DFT results

We ran HISS on a film with its surfaces parallel to the (100) planes of AlCa₂F₈ (about 13 Å thick (on the ordered crystal's own axes), with Sr for the outermost Ca) and found that its computed band gap is 0.00 eV. We ran PBEsol on CuAgNa₄P₂ [C2/m, no. 12] and found that its computed widest gap near the Fermi level is 0.653 eV and its computed gap between filled and empty levels is 0.653 eV. We ran optB88-vdW on a bromine dopant on a tellurium site (BrTe) in MoSTe [P6̄m2, no. 187] (1 in 8) (remark: doubtful) and found that its net spin moment of the cell is 0.004 μB and its largest spin moment on one atom is 0.001 μB. When MnBaN₃ [Cmcm, no. 63] is calculated with MACE-MPA-0 (machine-learned potential), the formation energy is -0.58 eV/atom. We ran CAM-B3LYP on MgCaSrPSb [Cc, no. 9] and found that its computed widest gap near the Fermi level is 4.220 eV and its computed gap between filled and empty levels is 4.220 eV. When a bismuth dopant on a tantalum site (BiTa) in TaZr₃S₈ [R3̄m, no. 166] (1 in 4) is calculated with r2SCAN+D3(BJ), the substitution energy is 2.19 eV. When CaLi₂Br₄(110) surface [C2/m, no. 12] (12.1 Å film) is calculated with PBEsol, the electron affinity is 2.55 eV. We ran BEEF-vdW on an arsenic dopant on a selenium site (AsSe) (site 2 of 2) in Pb₇S₄Se₃ [C2/m, no. 12] (1 in 9) (remark: doubtful: it includes the strain energy of another functional's geometry) and found that its substitution energy is 1.91 eV.